AuAgIn [F-43m], neutral Ag-on-Au antisite, 24-atom cell, from the pure elements by MACE-MPA-0 (machine-learned potential) => E_form 0.51 eV